First-principles data

| Crystal | Case | Functional | Remark | O 1s core-level shift (CLS) from the mean O binding energy in the pristine film [eV] |
|---|---|---|---|---|
| amorphous InGaZnO4 of low density (5.24 g/cm³) | O atom (of a hydroxyl; neighbours Zn at 1.96 Å (which has 4 O), Zn at 2.01 Å (4 O); H at 0.967 Å; 0.97 Å from the defect) at interstitial H (charge -1; as a hydroxyl; nearest metals Zn at 2.4 Å, Zn at 2.4 Å, Ga at 2.7 Å, In at 3.0 Å and Zn at 3.4 Å) | HSE06 ΔSCF on r²SCAN geometries | a learned potential made the glass; metals trap two of the electrons, and in HSE06 such forms are almost never as stable as charge +1; includes a lasting rearrangement of the glass; without the cell's charged background, about 0.2 eV higher per unit of positive charge | 0.59 |